Within r2SCAN meta-GGA, CsK2Cd3P3 (P-62m) is found to have a net magnetization of 0.00 μB/atom. orthorhombic CsF3 (cesium fluoride) (Pnnm) was studied in B3LYP, where its net magnetization equals 0.00 μB/atom. Within r2SCAN meta-GGA, hexagonal Zr2Be3Si (zirconium beryllium silicide) (P6/mmm) is found to have a net magnetization of 0.00 μB/atom. trigonal Mn4NBr5 (P31m) was studied in r2SCAN+U+rVV10, where its net magnetization equals 0.00 μB/atom. monoclinic Ta6CoC3S6 (C2/m) was studied in r2SCAN meta-GGA, where its net magnetization equals 0.00 μB/atom. Pu3Ru (Pnma) was studied in DFT (PBE), where its net magnetization equals 4.18 μB/atom. Within r2SCAN meta-GGA, CdNi(CN)2 (P31m) is found to have a net magnetization of 0.00 μB/atom. koutekite (Cu5As2) was studied in r2SCAN meta-GGA, where its net magnetization equals 0.00 μB/atom. Within HSE06 hybrid DFT, NaRaSeF (R-3m) is found to have a net magnetization of 0.00 μB/atom. Within r2SCAN meta-GGA, Na15Y3Cu2 (P4/mmm) is found to have a net magnetization of 0.00 μB/atom. Lu5Ga3O12 (P-1) was studied in HSE06 hybrid DFT, where its net magnetization equals 0.00 μB/atom. Within r2SCAN+U, orthorhombic SrFe2O4 (strontium iron oxide) (Ima2) is found to have a net magnetization of 0.00 μB/atom.